Computed values

Ga5PdPtCa(100) (#44), film thickness 9.8 Å
functional: GGA-PBEsol
work function: 4.06 eV

Ag3Pt(311) (#221), film thickness 4.8 Å
functional: GGA-PBEsol
work function: 4.62 eV

MoW8(110) (#139), film thickness 20.0 Å
functional: r2SCAN+SOC
work function: 4.90 eV

AlRhRuNb, (110) film, roughly 8 Å in thickness, outermost Al sites occupied by Cu
functional: HSEsol
work function: 4.60 eV

Ag6Pd2Pt(100) (#12), film thickness 8.4 Å
functional: HSE
work function: 4.26 eV

Au6Zr2Sc(010) (#12), film thickness 15.3 Å
functional: HISS
work function: 4.61 eV

BiSnCuAu(11-20) (#156), film thickness 8.7 Å
functional: DFT-LDA
work function: 4.65 eV

Ag2BaGe2(100) (#139), film thickness 9.1 Å
functional: HSE
work function: 3.56 eV

AgAuScY(110) (#99), film thickness 7.3 Å
functional: r²SCAN
work function: 3.35 eV

Pt5Ti(100) (#65), film thickness 5.8 Å
functional: HISS
work function: 5.13 eV

CsCu5Se3 (Pmma), (100) surface, 19.8 Å film
functional: GGA-PBEsol
work function: 4.19 eV

Ta2NiS6, V_{Ta}[0] in a sheet, 27-site supercell
functional: r²SCAN
remark: doubtful
work function: 5.19 eV

SnCuAg2Se4(100) (#82), film thickness 14.7 Å
functional: r²SCAN
work function: 5.25 eV

InCu2SeS2(010) (#9), film thickness 5.8 Å
functional: GGA-PBEsol
work function: 5.64 eV

Ta2ZrHfSi2, (100) film, roughly 8 Å in thickness, outermost Ta sites occupied by V
functional: vdW-DF-cx
work function: 3.73 eV

MoMg3N3(001) (#63), film thickness 11.1 Å
functional: r2SCAN+SOC
work function: 3.33 eV

CdSb2(0001) (#164), film thickness 16.4 Å
functional: HSE
work function: 5.16 eV

VPd3 (Pm-3m), (111) surface, 4.4 Å film
functional: r²SCAN
work function: 4.83 eV

SnCdYb(10-10) (#189), film thickness 19.4 Å
functional: r2SCAN+SOC
work function: 3.47 eV

MnSn2Te4(110) (#12), film thickness 11.7 Å
functional: GGA-PBEsol
work function: 4.70 eV

Mn2YGeSi, (100) film, roughly 8 Å in thickness, outermost Mn sites occupied by Fe
functional: GGA-PBEsol
work function: 4.06 eV

RhBa2(101) (#136), film thickness 7.7 Å
functional: HSE
work function: 2.03 eV

SnPtCa(10-10) (#189), film thickness 12.7 Å
functional: SG4
work function: 2.92 eV

Sn2InSb(110) (#122), film thickness 7.0 Å
functional: HSE
remark: doubtful: the k-mesh, or the interpolation on it, may be too coarse
work function: 4.30 eV